HSE06 on r2SCAN geometries run on a-InGaZnO4 obtained at a quenching rate of 3 K ps⁻¹, O atom (bonded to 2 In and 2 Ga at 1.94 to 2.31 Å), quenched structure 1, no defects (remark: such values missed their lab check; a learned potential made the glass) finished: NQCC C_Q for ¹⁷O = 4.42 MHz
RPBE-D3//r2SCAN+rVV10 run on hexafluoroacetylacetone (enol) adsorbed on Si(111), with one H on each top Si atom, coverage 0.87 per nm², intact (remark: not checked against measurements; at best metastable, as a reacted form is lower in r2SCAN+rVV10) finished: binding energy to the surface (negative if bound) = -0.29 eV
DD-r2SCAN run on m-hafnia, P substituting for O (P_O), at the O site with 3 Hf neighbors (average distance 2.08 Å), spin moment 1 μB in the 0 charge state and 0 μB in the -1 charge state (remark: one charge is never the lowest (negative U)) finished: ε(0/-) − E_v = 3.75 eV, E_c − ε(0/-) = 2.83 eV
r2SCAN+rVV10 run on Mn(EtCp)2 adsorbed on α-cristobalite SiO2(101) with 4.9 single silanols per nm², adsorbed as the whole molecule, 0.61 per square nanometre finished: d_min(Mn_ads-O_surf) = 2.62 Å, largest change in Mn-C bond length on adsorption = 0.116 Å
harmonic transition-state theory on optB88-vdW//rev-vdW-DF2 run on reaction Ru(Me-amd)2(CO)2* → Ru(CH3NC(CH3)NCH2)(Me-amd)(CO)2* + H* on Ru(0001) precovered with 5.0 H per nm², 1.59 nm² cell, Me-amd: N,N'-dimethylacetamidinate (remark: the same calculation in rev-vdW-DF2 missed its lab check on clean surfaces' barriers; the search may have missed a lower arrangement of the layer; may be too fast, as any rise to the separated fragments isn't counted) finished: 200 °C forward rate constant, log10(k/s⁻¹) = 6.6, 300 °C forward rate constant, log10(k/s⁻¹) = 7.8, 400 °C forward rate constant, log10(k/s⁻¹) = 8.7, log10 of the reactive sticking coefficient at 300 °C, neglecting site blocking by the layer = 0.0
r2SCAN+rVV10//rev-vdW-DF2 run on the reaction CH3C* → CH2C* + H* on Mo(111) (remark: the same calculation in rev-vdW-DF2 missed its lab check) finished: barrier height from the adsorbed reactant to the transition state = 0.34 eV